Simulation summary

When monoclinic In$_{2}$HfSiO$_{7}$ (Cm, #8) ([001] axis strained uniaxially by +0.8%) is calculated with HSE, the lattice constant a is 6.573 angstrom, the b-axis lattice constant is 8.810 angstrom, the c-axis lattice parameter is 5.260 angstrom, the ρ is 6.097 g cm⁻³, the average nearest-neighbor distance ⟨d$_{NN}$⟩ is 1.827 angstrom and the smallest first-neighbour distance of indium is 2.042 angstrom.